According to r2SCAN, Sc5Hf3As8 (space group R-3m) has a shear modulus of 70.9 GPa, a Young's modulus of 174 GPa, a Poisson ratio of 0.23, a density of 7.02 g/cm³, a hydrostatic bulk modulus of 106 GPa and a universal anisotropy index of 0.56.
At the r2SCAN+rVV10 level, Na2AsTe2 (space group P212121) shows an electrons per atom (filled shells, As 4s) of 1.8, a band centre from the valence band top (filled shells, As 4s) of -10.66 eV, an electrons per atom (filled shells, As 4p) of 3.2, a band centre from the valence band top (filled shells, As 4p) of -3.35 eV, an electrons per atom (filled shells, Te 5s) of 1.8 and a band centre from the valence band top (filled shells, Te 5s) of -10.13 eV.
According to r2SCAN, Zr2Rh12Si7 (space group P-3) has a states at the Fermi level of 0.19 per eV per atom.
According to r2SCAN, NbPt2Zn (space group P4/mmm) has a mean interband ε2 from 800 to 2500 nm of 35.
At the r2SCAN+SOC level, Ca3SiO4Cl2 (space group P21/c) shows a r2SCAN gap with the coupling of 5.12 eV.
At the r2SCAN level, LaNi4Sn (space group Cmmm) shows a resistivity times mean free path along worst axis of 13.3 ×10⁻¹⁶ Ω m².
At the r2SCAN level, HfZrTiNi3PdAs4 (space group Pm) shows a shear modulus of 70.0 GPa, a Young's modulus of 181 GPa, a Poisson ratio of 0.29, a density of 8.54 g/cm³, a hydrostatic bulk modulus of 144 GPa and a universal anisotropy index of 0.11.
According to HSE06, P2TeS8 (space group C2/m) has a calculated band gap of 1.69 eV.
According to r2SCAN, Sr2Pb7O16 (space group R-3) has an electron density of states mass of 0.15 m_e, an effective density of conduction states at 300 K of 1.5e+18 per cm³, a distance to the next conduction band of 2.71 eV, a hole mass of 2.6 m_e, a hole density of states mass of 10 m_e and an effective density of valence states at 300 K of 8.2e+20 per cm³.
At the r2SCAN+rVV10 level, Zr2GeSiTe2 (space group P-4m2) shows a plasma frequency of 3.27 eV, a rms Fermi velocity of 7.04 ×10⁵ m/s, a resistivity times mean free path of 34.3 ×10⁻¹⁶ Ω m², a lowest plasma frequency of 1.32 eV, a highest plasma frequency of 3.90 eV and a resistivity times mean free path along best axis of 24.9 ×10⁻¹⁶ Ω m².
According to HSE06, Ca(BF4)F (space group C2/c) has a calculated band gap of 9.01 eV.
At the r2SCAN level, Rb2Pd3US6 (space group Fmmm) shows a nearest neighbours (Pd–S) of 2.35 Å, a nearest neighbours (U–S) of 2.73 Å and a nearest neighbours (Rb–S) of 3.31 Å.